Calculated properties

- Zr15PdSi16 (C2): r²SCAN net moment 0.00 μB/atom
- NaPt3Ga2 (P6/mmm): r²SCAN net moment 0.00 μB/atom
- Cs4Sc3InP8S28 (C2, No. 5): HSEsol net moment 0.00 μB/atom
- Zn2SnGeAs4 (I-4, No. 82): r²SCAN net moment 0.00 μB/atom
- Cu54Au11 (P-6, No. 174): r²SCAN net moment 0.00 μB/atom
- La2AlS (Cmcm, No. 63): r²SCAN net moment 0.00 μB/atom
- GdPdZn (P-62m, No. 189): r2SCAN+rVV10 (remark: the magnetic order is undecided) net moment 0.00 μB/atom
- Be15ZnSi16As32 (I-4): r2SCANh net moment 0.00 μB/atom